1. La2YCo2B2N3 (I4/mmm): r²SCAN formation energy from the elements -1.13 eV/atom
2. monoclinic RbK₃Ag₂Bi₂ (Pm): r²SCAN+rVV10 formation energy from the elements -0.39 eV/atom
3. monoclinic Y₆SbS₅ (C2/m): r²SCAN formation energy from the elements -2.08 eV/atom
4. monoclinic Li₂ThGeSe₄ (P2/m): r²SCAN formation energy from the elements -1.30 eV/atom
5. triclinic AuTe₂S (P-1): r²SCAN+rVV10 formation energy from the elements 0.04 eV/atom
6. tetragonal Sr₂PdCu₄Ge₃ (P-4m2): r²SCAN formation energy from the elements -0.36 eV/atom
7. tetragonal Sr₂PtAu₃In₄ (P-4m2): r²SCAN formation energy from the elements -0.65 eV/atom
8. tetragonal CsCuC₂ (P4₂/mmc): r²SCAN formation energy from the elements 0.22 eV/atom
9. tetragonal BaCrPdAs₂ (I-4m2): r²SCAN formation energy from the elements -0.81 eV/atom
10. tetragonal Mg₂Ir₄AlSi₃ (P-4m2): r²SCAN formation energy from the elements -0.75 eV/atom
11. orthorhombic Ba₆MgAg₂ (Immm): r²SCAN formation energy from the elements -0.13 eV/atom
12. tetragonal ordered Hf₀.₅Zr₀.₅Al₃ (I4mm): r²SCAN formation energy from the elements -0.48 eV/atom
13. AgAsSe2 (P3m1): r²SCAN+rVV10 formation energy from the elements -0.02 eV/atom [experiment: AgAsSe2 (phase not stated): formation enthalpy -54.4 kJ/mol (298 K, EMF)]
14. TaNb15 (Cmmm): r²SCAN formation energy from the elements 0.00 eV/atom
15. rhombohedral Cs₂Gd₇SiCl₁₈ (R-3): r²SCAN+rVV10 formation energy from the elements -2.48 eV/atom
16. rhombohedral TlErIn₂Br₆ (R3): r²SCAN+rVV10 formation energy from the elements -1.30 eV/atom
17. orthorhombic Sr₂AgHfS₅ (Cmc2₁): r²SCAN formation energy from the elements -1.65 eV/atom
18. tetragonal Sr₂Mg₄Au₃In (P-4m2): r²SCAN formation energy from the elements -0.53 eV/atom
19. B2 NiSi: r²SCAN formation energy from the elements -0.24 eV/atom [experiment: NiSi (Pnma): formation enthalpy -20.6 kcal/mol (298 K)]
20. cubic ZrRhPdZn (F-43m): r²SCAN formation energy from the elements -0.72 eV/atom
21. Li3Pd2Sn (Fddd): r²SCAN formation energy from the elements -0.53 eV/atom
22. Sr2Au4Zn5 (Fmmm): r²SCAN formation energy from the elements -0.49 eV/atom
23. FeCo2 (P-1): r²SCAN formation energy from the elements -0.09 eV/atom
24. monoclinic Bi₂TiO₅ (C2/c): r²SCAN formation energy from the elements -2.02 eV/atom